Calculated properties

clean Mo(110) surface, reaction [C5H4N]* + MoF6 → F* + [C5H4N]MoF5* at a full inhibitor layer of pyridine (bound by pyridine → C5H4N* + ½ H2; 4.6 per nm²), 1.54 nm² cell
functional: r²SCAN+rVV10
remark: not checked against measurements
ΔEr for forming the adsorbed products from the non-interacting reactants: -1.75 eV

clean Co(0001) surface, reaction Hf(NMe2)4 → C8H23HfN4* + H* (by C-H scission; Hf(NMe2)4 = tetrakis(dimethylamido)hafnium) at a full inhibitor layer of butanal (bound by butanal → C4H7O* + ½ H2; 6.1 per nm²), less one molecule per cell,, 1.47 nm² cell
functional: optB88-vdW//r²SCAN+rVV10
remark: not checked against measurements; an unconfirmed saddle; the inhibitors move aside, over an unknown barrier; the reference layer relaxed to a lower form
energy of the transition state with respect to the separated reactants: 0.92 eV
barrier height measured from the adsorbed state: 1.77 eV

amine-functionalized monoclinic HfO2(001) bearing 3.8 bridging NH2 and 3.8 bridging OH groups per square nanometer, reaction N-H* + MoCl5 → N-MoCl4* + HCl, 1.06 nm² cell, gas at 10 Pa
functional: transition-state theory on optB88-vdW//r²SCAN+rVV10
remark: r2SCAN+rVV10 missed its lab check on sticking probabilities; other bonds change too; the adsorbed molecule has a nearly broken bond; the slab has a lower form; with estimated vibrations
log10 of the site-normalized net reaction rate in s⁻¹ at 150 °C, with competing channels neglected: 2.2
log10 of the site-normalized net reaction rate in s⁻¹ at 250 °C, with competing channels neglected: 3.9
log10 of the site-normalized net reaction rate in s⁻¹ at 350 °C, with competing channels neglected: 4.0
log10 of the site-normalized net reaction rate in s⁻¹ at 450 °C, with competing channels neglected: 3.7

pristine TiN(100), reaction [C4H9S]* + Mo(CO)6 → [C4H9S]Mo(CO)5* + CO at a full inhibitor layer of butanethiol (bound by BuSH → C4H9S* + ½ H2; 5.6 per nm²), 1.78 nm² cell, gas at 10 Pa
functional: transition-state theory on r²SCAN+rVV10
remark: not checked against measurements; from a constrained structure, not a true saddle; its electronic state is in doubt; the final products' energy is unknown; the reference layer relaxed to a lower form; with estimated vibrations
log10 of the site-normalized net reaction rate in s⁻¹ at 150 °C, with competing channels neglected: -58.4
log10 of the site-normalized net reaction rate in s⁻¹ at 250 °C, with competing channels neglected: -47.6
log10 of the site-normalized net reaction rate in s⁻¹ at 350 °C, with competing channels neglected: -40.3

a-MoO3 surface (4.1 OH nm⁻²) representing the native oxide of molybdenum, reaction O-H* + Ru(EtCp)2 → O-Ru(EtCp)* + EtCpH (Ru(EtCp)2 = bis(ethylcyclopentadienyl)ruthenium) at a full inhibitor layer of (dimethylamino)trimethylsilane (bound by SiMe3(NMe2) + H* → SiC3H9* + C2H7N; 2.7 per nm²), less one molecule per cell,, 1.46 nm² cell, gas at 10 Pa
functional: transition-state theory on optB88-vdW//r²SCAN+rVV10
remark: not checked against measurements; one patch of a glass that a learned potential made; with estimated vibrations
Arrhenius-form activation energy for release of the gaseous product from the surface at 250 °C: 1.47 eV
log10 of the first-order rate constant for desorption of the gaseous product in s⁻¹ at 250 °C: 4.5

amorphous Ta2O5 with 4.7 OH per nm², carrying the product of O-H* + Mo(NMe2)4 → O-Mo(NMe2)3* + HNMe2 (with further changes of bonds), reaction Mo(NMe2)2(NMe2·H)* + H2 → MoH(NMe2)(NMe2·H)* + HNMe2, 1.27 nm² cell
functional: ωB97M-V//r²SCAN+rVV10
remark: not checked against measurements; one patch of a glass that a learned potential made; the precursor's own reaction is doubtful; the slab has a lower form
barrier height measured from the adsorbed state: 1.19 eV
energy of the transition state with respect to the separated reactants: 1.03 eV
ΔEr for forming the adsorbed products from the non-interacting reactants: -0.20 eV
reaction energy between isolated reactants and isolated products: 0.63 eV
gaseous product desorption energy: 0.83 eV

clean Ru(0001) surface, bis(diethylamino)silane adsorbed on a full inhibitor layer of butanethiol (bound by BuSH → C4H9S* + ½ H2; 5.7 per nm²), less one molecule per cell,, 1.57 nm² cell, gas at 10 Pa
functional: transition-state theory on optB88-vdW//r²SCAN+rVV10
remark: not checked against measurements; with estimated vibrations
lg θeq for molecular adsorption at 250 °C, with no reactions considered: -7.0

β-Si3N4(0001) with 6.0 Cl and 6.0 NH per nm², reaction Cl* + RuO4 → RuO4Cl* (bound by one of its O in the place of that Cl), 1.50 nm² cell, gas at 10 Pa
functional: transition-state theory on optB88-vdW//r²SCAN+rVV10
remark: r2SCAN+rVV10 missed its lab check on sticking probabilities; a lower path may exist; the product can fall back, so it assumes a further step that takes 1 s
log10 of the site-normalized net reaction rate in s⁻¹ at 150 °C, with competing channels neglected: -16.9
log10 of the site-normalized net reaction rate in s⁻¹ at 250 °C, with competing channels neglected: -13.8
log10 of the site-normalized net reaction rate in s⁻¹ at 350 °C, with competing channels neglected: -13.0
log10 of the site-normalized net reaction rate in s⁻¹ at 450 °C, with competing channels neglected: -12.8

distorted bare cubic TaN(100) surface, reaction SiMe2(NMe2)2 → C6H17N2Si* + H* (by C-H scission, with the H going to the surface's N; SiMe2(NMe2)2 = bis(dimethylamino)dimethylsilane), 1.54 nm² cell
functional: r²SCAN+rVV10
remark: a structure isn't fully relaxed; the ideal slab's distortion is peculiar to this cell
Bader atomic charge of the Ta atom taking part in the reaction, at the transition state: 1.70 e
Bader atomic charge of the N atom taking part in the reaction, at the transition state: -1.72 e
Bader atomic charge of the C atom taking part in the reaction, at the transition state: -1.14 e
Bader atomic charge of the H atom taking part in the reaction, at the transition state: 0.32 e

amorphous InGaZnO4 with 6.9×10¹⁴ OH/cm², bis(cyclopentadienyl)ruthenium adsorbed, 1.16 nm² cell, gas at 10 Pa
functional: transition-state theory on rev-vdW-DF2//r²SCAN+rVV10
remark: not checked against measurements; one patch of a glass that a learned potential made; the slab has a lower form
lg θeq for molecular adsorption at 250 °C, with no reactions considered: -5.3

clean TiSi2(001) with the C54 structure, reaction HfCp(OMe)3 → Hf(C5H5)(OMe)2* + OMe* (HfCp(OMe)3 = (cyclopentadienyl)trimethoxohafnium), 1.57 nm² cell
functional: r²SCAN+rVV10
remark: this method missed its lab check on barriers; other bonds change too; the slab has a lower form
barrier height measured from the adsorbed state: 0.48 eV
energy of the transition state with respect to the separated reactants: -3.06 eV

bare Cu(111), reaction Ru(dmpd)2 → Ru(dmpd)* + dmpd* (Ru(dmpd)2 = bis(2,4-dimethylpentadienyl)ruthenium) at a full inhibitor layer of butanethiol (bound by BuSH → C4H9S* + ½ H2; 6.1 per nm²), 1.48 nm² cell, gas at 10 Pa
functional: transition-state theory on optB88-vdW//r²SCAN+rVV10
remark: not checked against measurements; a surface atom is drawn up, over an unknown barrier; from a constrained structure, not a true saddle; the final products' energy is unknown; with estimated vibrations
log10 of the site-normalized net reaction rate in s⁻¹ at 150 °C, with competing channels neglected: -40.6
log10 of the site-normalized net reaction rate in s⁻¹ at 250 °C, with competing channels neglected: -33.0
log10 of the site-normalized net reaction rate in s⁻¹ at 350 °C, with competing channels neglected: -27.8

pristine TiC(100), reaction Hf(NEtMe)4 → Hf(NEtMe)3* + NEtMe* (Hf(NEtMe)4 = tetrakis(ethylmethylamido)hafnium), 1.21 nm² cell
functional: rev-vdW-DF2//r²SCAN+rVV10
remark: not checked against measurements
ΔEr for forming the adsorbed products from the non-interacting reactants: -1.85 eV

hydroxylated hexagonal La2O3(0001), with 10.0 OH per nm², reaction MoO2Cl2 → MoO2Cl* + Cl* at a full inhibitor layer of aniline (bound by aniline + OH* → C6H6N* + H2O; 3.3 per nm²), less one molecule per cell,, 1.20 nm² cell
functional: r²SCAN+rVV10
remark: not checked against measurements; the slab has a lower form; the surface has many forms, and lower ones may exist
ΔEr for forming the adsorbed products from the non-interacting reactants: -1.57 eV

amorphous SiO2 with 4.1×10¹⁴ OH/cm², reaction [C4H12NSi]* + CoCp(CO)2 → [C4H12NSi]Co(C5H5)(CO)* + CO (CoCp(CO)2 = dicarbonyl(cyclopentadienyl)cobalt) at a full inhibitor layer of bis(dimethylamino)dimethylsilane (bound by SiMe2(NMe2)2 + H* → SiC4H12N* + C2H7N; 2.1 per nm²), 1.45 nm² cell, gas at 10 Pa
functional: transition-state theory on r²SCAN+rVV10
remark: not checked against measurements; one patch of a glass that a learned potential made; the slab has a lower form; with estimated vibrations
log10 of the site-normalized net reaction rate in s⁻¹ at 150 °C, with competing channels neglected: -17.5
log10 of the site-normalized net reaction rate in s⁻¹ at 250 °C, with competing channels neglected: -14.2
log10 of the site-normalized net reaction rate in s⁻¹ at 350 °C, with competing channels neglected: -12.0

bare W2N(001) with the tetragonal β-Mo2N structure, reaction Ru(EtCp)2 → C14H17Ru* + H* (by C-H scission, on the surface's metal atoms; Ru(EtCp)2 = bis(ethylcyclopentadienyl)ruthenium) at a full inhibitor layer of (dimethylamino)trimethylsilane (bound by SiMe3(NMe2) → SiC5H14N* + ½ H2; 2.0 per nm²), 1.46 nm² cell, gas at 10 Pa
functional: transition-state theory on optB88-vdW//r²SCAN+rVV10
remark: not checked against measurements; assumes that the H is carried off; its electronic state is in doubt; the slab has a lower form; the top may be a constrained point on the way into the layer; with estimated vibrations
log10 of the site-normalized net reaction rate in s⁻¹ at 150 °C, with competing channels neglected: -6.6
log10 of the site-normalized net reaction rate in s⁻¹ at 250 °C, with competing channels neglected: -5.8
log10 of the site-normalized net reaction rate in s⁻¹ at 350 °C, with competing channels neglected: -5.2